First-principles data

Formula; Space group; System; Functional; Remark; ΔE_f [eV/atom]
monoclinic Ba4PtAg2; C2/m; -; DFT-HSE06; doubtful: it includes the strain energy of another functional's geometry; -0.43
triclinic CoNiPt2; P-1; -; DFT-r2SCAN; -; -0.11
tetragonal TaNbWMo; P4mm; -; TM; doubtful: it includes the strain energy of another functional's geometry; -0.11
orthorhombic LaPS; Pnma; -; DFT-HSE06; -; -1.86
orthorhombic LuScS2Br2; Pmm2; ultrathin sheet, 1L; MACE-MPA-0+D3(BJ) (machine-learned potential); -; -2.08
monoclinic Ti3Ta2C4; C2/m; -; SCAN+rVV10; doubtful: it includes the strain energy of another functional's geometry; -0.90
orthorhombic LaTaN2O; Pmc2_1; -; r2SCAN+D3(BJ); -; -2.29
monoclinic Ni3AgSn3; Cm; -; PET-OMat-S (machine-learned potential); -; -0.10
monoclinic Ba3Zn2NiO6; C2; -; DFT (LDA); doubtful: it includes the strain energy of another functional's geometry; -2.10
orthorhombic Fe2Ru3CoAl6; Amm2; -; DFT-PBEsol; -; -0.53
hexagonal BaAg2; P6/mmm; -; DFT-HSE06; doubtful: it includes the strain energy of another functional's geometry; -0.27
monoclinic Zn2Ge2Sb3P; C2; -; AM05; doubtful: it includes the strain energy of another functional's geometry; -0.01
CaTaNb2O8; Cm; -; MACE-MPA-0 (machine-learned potential); -; -2.89
FePbO3; R-3; -; r2SCAN+rVV10; -; -1.35
orthorhombic Mn6Ga5Al; Cmmm; -; DFT-r2SCAN; -; -0.23
orthorhombic Rh6NiPt; Cmmm; -; DFT-HSE06; doubtful; -0.07
rhombohedral BaSnO3 (barium stannate); R-3c; -; DFT (LDA); -; -2.61
orthorhombic La2GaAl5; Amm2; -; DFT-HSE06; doubtful: it includes the strain energy of another functional's geometry; -0.55
monoclinic Ag8Ga3; C2/m; -; optB88-vdW; doubtful: it includes the strain energy of another functional's geometry; 0.02
cubic Ru3Pt5Al8; Pm-3m; -; PET-OMat-S (machine-learned potential); -; -0.90
SrPb2Te3; P-3m1; -; DFT-PBEsol; -; -0.81
cubic NbVW2; F-43m; -; MACE-MPA-0 (machine-learned potential); -; -0.07
monoclinic Hf4ZrS4Se6; Cm; ultrathin sheet, 1L; r2SCAN+rVV10+SOC; doubtful: it includes the strain energy of another functional's geometry; -1.60
rhombohedral Ba2Pt; R-3m; -; r2SCAN+SOC; -; -0.67
orthorhombic Fe2Co5Ge; Pbam; -; DFT-r2SCAN; doubtful: it relaxed to a cell whose proportions differ from the given one's by over 8%; -0.08
monoclinic InGaSSe; Cm; ultrathin sheet, 1L; PET-OMat-S+D3(BJ) (machine-learned potential); -; -0.43
cubic PbIn2O4; Fd-3m; -; DFT-r2SCAN; -; -1.65
Al2Ge2O7; C2/c; -; WC; doubtful: it includes the strain energy of another functional's geometry; -2.27
Pd3Au8; C2/m; -; PET-MAD-S 1.6 (machine-learned potential); -; -0.08
monoclinic Hf2S2SeTe; Pm; ultrathin sheet, 1L; DFT (LDA); doubtful: it includes the strain energy of another functional's geometry; -1.31
monoclinic NiV2S4; C2/m; -; DFT-HSE06; doubtful: it includes the strain energy of another functional's geometry; -0.90
monoclinic Hg4Mg6S2TeSe7; Pm; -; DFT-r2SCAN; -; -0.96